Computed values

## C8H6N2O2Te4 (space group P-1), biaxially strained by +3% in the (010) plane
rVV10 results
remark: doubtful: the cell isn't fully relaxed
strain energy: 2.128 meV per atom
average in-plane stress (tensile positive): 0.717 GPa

## Ni2PtAl3 (space group P3m1), biaxially strained by -1% in the (10-10) plane
PET-MAD-S 1.6 (machine-learned potential) results
strain energy: 2.262 meV per atom
average in-plane stress (tensile positive): -2.720 GPa

## Mn3AuN (space group P-4m2), biaxially strained by -1.5% in the (110) plane
MACE-MPA-0 (machine-learned potential) results
remark: doubtful
strain energy: 4.616 meV per atom
average in-plane stress (tensile positive): -3.999 GPa

## BaSrTiRuO6 (space group F-43m), [111] axis strained uniaxially by +3%
PET-OMat-S (machine-learned potential) results
strain energy: 7.906 meV per atom
uniaxial stress (+ tensile, − compressive): 6.605 GPa

## SnGe4Se5 (space group Immm), [001] axis strained uniaxially by -2%
PBEsol results
strain energy: 2.541 meV per atom
uniaxial stress (+ tensile, − compressive): -1.746 GPa

## MnFe3Ni12 (space group P4/mmm), [110] axis strained uniaxially by -0.5%
CHGNet 0.3.0 (machine-learned potential) results
strain energy: 0.101 meV per atom
uniaxial stress (+ tensile, − compressive): -0.619 GPa

## C6H2F4O2 (space group P2_1/c), biaxially strained by +1% in the (010) plane
PET-MAD-S 1.6+D3(BJ) (machine-learned potential) results
strain energy: 0.264 meV per atom
average in-plane stress (tensile positive): 0.343 GPa

## Ag2Zn5Al (space group Pbam), biaxially strained by +3% in the (010) plane
SevenNet-l3i5 (machine-learned potential) results
strain energy: 4.416 meV per atom
average in-plane stress (tensile positive): 1.702 GPa

## Ta2Co (space group I4/mcm), [110] axis strained uniaxially by +1.5%
EAM (force field) results
strain energy: 2.227 meV per atom
uniaxial stress (+ tensile, − compressive): 3.074 GPa

## C14H14N4O6 (space group P-1), [100] axis strained uniaxially by +1.5%
r²SCAN+D3(BJ) results
strain energy: 0.076 meV per atom
uniaxial stress (+ tensile, − compressive): 0.169 GPa

## PtAg3Cu4 (space group Pmm2), +1.5% (010) biaxial strain, out-of-plane dimension fixed
EAM (force field) results
strain energy: 4.979 meV per atom
average in-plane stress (tensile positive): 3.598 GPa

## cubic Cu3N, biaxially strained by +0.8% in the (110) plane
r2SCAN results
strain energy: 0.924 meV per atom
average in-plane stress (tensile positive): 1.353 GPa

## Cd2SeTe (space group P-4m2), +2% uniaxial strain along [100]
Stillinger-Weber (force field) results
strain energy: 2.392 meV per atom
uniaxial stress (+ tensile, − compressive): 1.248 GPa

## SrO (space group P63/mmc), -1% biaxial strain in the (11-20) plane
PET-OMat-S+D3(BJ) (machine-learned potential) results
strain energy: 2.119 meV per atom
average in-plane stress (tensile positive): -1.985 GPa

## W (space group Pm-3n), [110] axis strained uniaxially by -1.5%
spline MEAM (force field) results
strain energy: 2.461 meV per atom
uniaxial stress (+ tensile, − compressive): -3.268 GPa

## CaLa2RhO6 (space group R-3), biaxially strained by -2.25% in the (0001) plane
PET-OMat-S (machine-learned potential) results
strain energy: 10.64 meV per atom
average in-plane stress (tensile positive): -5.462 GPa